According to r2SCAN+rVV10, the reaction Si-H* + Mn(iPr-amd)2 → Si-Mn(iPr-amd)* + HiPr-amd (ligand exchange on a hydrogen-ended surface; iPr-amd = N,N'-diisopropylacetamidinato) on dimerized Si(100)-(2×1), θ(H) = 1 ML, one H on every dimer atom (1.18 nm² cell) has a Mn-Si internuclear distance across the new bond in the optimized product structure of 2.49 angstrom.